DFT results

| compound | case | theory | remark | lowest segregation energy, referenced to a substitutional site in bulk Cu (negative values favour segregation) [eV] |
|---|---|---|---|---|
| In at the Σ13 (320)[001] STGB in fcc Cu | solute coverage of one atom per 0.69 nm² | RPBE | the same calculation in r2SCAN missed its lab check | -0.81 |